{"compound": "Na3Sr3GaP4", "space_group": "P63mc", "method": "BSE on r²SCAN", "X-ray linear dichroism (XLD) at the phosphorus K edge [Mb]": 0.08, "BSE depth of the lowest-energy P K-edge XAS peak below the CBM [eV]": -1.8}
{"compound": "Ga1 H1 K1 P1", "space_group": "P3m1", "method": "BSE on r²SCAN", "X-ray linear dichroism (XLD) at the phosphorus K edge [Mb]": 0.20, "BSE depth of the lowest-energy P K-edge XAS peak below the CBM [eV]": -1.1}